{"formula": "BaIrAuBi2", "sg": "P21/m", "xc": "DFT-HSE06", "calculated band gap [eV]": 0.00}
{"formula": "Cs4IrO4", "sg": "C2/m", "xc": "DFT-r2SCAN", "shear modulus [GPa]": 12.2, "Young's modulus [GPa]": 31.9, "Poisson ratio": 0.31, "density [g/cm³]": 5.85, "hydrostatic bulk modulus [GPa]": 24.8, "universal anisotropy index": 1.0}
{"formula": "Ca2FePt3Si4", "sg": "P-4m2", "xc": "DFT-r2SCAN", "nearest neighbours (Fe–Si) [Å]": 2.43, "nearest neighbours (Pt–Si) [Å]": 2.43, "nearest neighbours (Ca–Si) [Å]": 3.16}
{"formula": "LaY2", "sg": "C2/m", "xc": "DFT-r2SCAN", "resistivity times mean free path along worst axis [×10⁻¹⁶ Ω m²]": 45.0}
{"formula": "K2Cu2ZrTe4", "sg": "C222", "xc": "r2SCAN+rVV10", "electron effective mass [m_e]": 0.64}
{"formula": "HgMoO4", "sg": "C2/c", "xc": "DFT-r2SCAN", "electrons per atom (filled shells, Hg 5d)": 9.7, "band centre from the valence band top (filled shells, Hg 5d) [eV]": -4.89, "electrons per atom (filled shells, Mo 4d)": 3.4, "band centre from the valence band top (filled shells, Mo 4d) [eV]": -4.03, "electrons per atom (filled shells, O 2p)": 4.8, "band centre from the valence band top (filled shells, O 2p) [eV]": -2.56}
{"formula": "Sr2GaSnN", "sg": "P21/m", "xc": "r2SCAN+rVV10", "interband onset [eV]": 0.97, "sunlight absorbed by an opaque piece [%]": 61, "daylight through a 10 nm film [%]": 37, "width of hyperbolic range [eV]": 0.00, "mean interband ε2 from 800 to 2500 nm": 5.8}
{"formula": "Sc4Pt7Si2", "sg": "Pbam", "xc": "DFT-r2SCAN", "states at Fermi level with spin-orbit coupling [per eV per atom]": 0.39, "cohesive energy with spin-orbit coupling [eV/atom]": 5.96}